Compound, Space group, Functional, D_calc [g/cc], Mean nearest-neighbor separation [Å], Unit-cell edge length a [Å], c [Å], avg. NN distance at the Zr site (6 neighbors) [Å]
Sn3ZrS3Se5, #156, r2SCAN+rVV10, 5.194, 2.645, 3.763, 24.46, 2.637